Simulation summary

Formula; Symmetry; System; Functional; Result
InGeSe; R-3m; Sb on Se's site; r2SCAN+rVV10 with HSE06 band edges; "transition level above valence band (0/-1) 0.02 eV; transition level below conduction band (0/-1) 0.72 eV"
rutile SnO₂; P4₂/mnm; nickel atom occupying a tin lattice site, in the growth that favours it most; r2SCAN with HSE06 band edges; formation energy with Fermi level in mid gap 2.16 eV
Ba₃CaSb₂O₉ (001) surface; C2/c; top layer a half-occupied layer of BaO, then O and Sb, from the bulk band edges; DFT-r2SCAN; electron affinity 1.95 eV
SrRh2O6; P-31m; (10-11) surface, ending in 2 O over Rh; DFT-r2SCAN; tensile surface stress averaged over directions 0.7 N/m
BaCuSi₂P₃; P2₁/m; oxygen atom occupying a phosphorus lattice site, site 4f at 0.38 0.55 0.25; r2SCAN with HSE06 band edges; "zero phonon line (electron capture at charge 0) 0.74 eV; relaxation energy (electron capture at charge 0) 0.21 eV; mean phonon energy (electron capture at charge 0) 35 meV; lower bound on the Huang Rhys factor (electron capture at charge 0) 5.8; classical barrier to nonradiative capture (electron capture at charge 0) 0.35 eV; emission peak if radiative (electron capture at charge 0) 0.53 eV"
Sr2BiV3O11; P-1; (100) surface, ending in half a plane of O over O, half a plane of O and V; DFT-r2SCAN; "filled surface states above valence top 0.19 eV; tensile surface stress averaged over directions 1.0 N/m"
Gd3YO6; R-3; neutral O vacancy, site 18f at 0.03 0.22 0.4, O-rich; DFT-r2SCAN; "unrelaxed formation energy 6.93 eV; change of net moment 0.0 μB"
Cu₂GeSe₃; Cc; copper interstitial, in the growth that favours it most; r2SCAN with HSE06 band edges; "formation energy with Fermi level at valence band top (charge +1) 0.81 eV; formation energy with Fermi level at valence band top (charge 0) 1.27 eV; formation energy with Fermi level at valence band top (charge -1) 2.50 eV"